hexagonal V₂AlC(0001) on rhombohedral BiAlO₃(112̄0) | r²SCAN+rVV10 | shortest interfacial contact distance: 1.96 angstrom | interfacial dipole energy: 1.19 eV
MgBr2 on Bi2Se3 | r²SCAN+rVV10 with HSE06 band edges (remark: this method failed a lab check: barrier for holes) | valence-band edge of Bi₂Se₃ above that of MgBr₂: 1.73 eV
monoclinic As₂Te₃(001)/monoclinic V₂O₅(001) interface | r²SCAN+rVV10 with HSE06 band edges | valence-band edge of As₂Te₃ above that of V₂O₅: 2.51 eV | conduction-band edge of As₂Te₃ above that of V₂O₅: 0.346 eV
tetragonal MnO₂(100)/rhombohedral BaSnF₆(112̄0) interface | r²SCAN+rVV10 with HSE06 band edges | valence-band edge of MnO₂ above that of BaSnF₆: 3.42 eV | conduction-band edge of MnO₂ above that of BaSnF₆: -2.56 eV
hexagonal Ti(0001) on cubic Ca₃BiN(110) | r²SCAN+rVV10 (remark: this method failed a lab check: work of separation) | work per unit area to separate the interface into two free surfaces: 1.43 J/m²
Mo₀.₂₅W₀.₇₅Te₂/ZrS₂ van der Waals heterostructure | r²SCAN+rVV10 with HSE06 band edges (remark: unreliable, as it has next to no gap; this method failed a lab check: barrier for holes) | valence-band edge of ZrS₂ above that of Mo₀.₂₅W₀.₇₅Te₂: -1.93 eV
tetragonal CoSn₂(101) on monoclinic CuAl(112̄) | r²SCAN+rVV10 | work per unit area to separate the interface into two free surfaces: 2.05 J/m² | shortest interfacial contact distance: 2.51 angstrom | contact potential difference Φ(CoSn₂) − Φ(CuAl): 0.0720 eV
monolayer GeSe on a Ti(112̄0) electrode | r²SCAN+rVV10 with HSE06 band edges (remark: the sheet didn't stay whole; this method failed a lab check: a barrier's change between two contacts, against spectra) | Schottky barrier height for electrons: 1.15 eV | Schottky barrier height for holes: 0.724 eV
P63/mmc V2AlC(0001) on P-6m2 GaSe(0001) | r²SCAN+rVV10 (remark: this method failed a lab check: work of separation) | work per unit area to separate the interface into two free surfaces: 1.40 J/m²
cuprite Cu₂O(111) on orthorhombic InGaN₂(100) [wurtzite (11-20)] | r²SCAN+rVV10 | work per unit area to separate the interface into two free surfaces: 1.85 J/m² | shortest interfacial contact distance: 1.84 angstrom | interfacial dipole energy: 0.688 eV
tetragonal InGaP₂(100) [zincblende (110)] on cubic ZnSe(110) | r²SCAN+rVV10 | work per unit area to separate the interface into two free surfaces: 1.46 J/m² | shortest interfacial contact distance: 2.31 angstrom | interfacial dipole energy: 0.157 eV
yttrium hafnate pyrochlore | evGW0 from r²SCAN | minimum direct band gap (evGW0): 5.63 eV
Cmcm ZrSi(111) on R-3m RbSmSe2(10-14) | r²SCAN+rVV10 | shortest interfacial contact distance: 2.79 angstrom | interfacial dipole energy: 0.885 eV
fcc Au(110) on orthorhombic ScAlN₂(010) [wurtzite (10-10)], lattice match 3 | r²SCAN+rVV10 | shortest interfacial contact distance: 2.18 angstrom | interfacial dipole energy: 2.03 eV
fcc Ag(100) on orthorhombic BaCeO₃(010) | r²SCAN+rVV10 | shortest interfacial contact distance: 2.40 angstrom | interfacial dipole energy: 1.84 eV
La₂Pd₄Ge₃As [P4mm, tetragonal] | r2SCAN | net spin moment: 0.00 μB per atom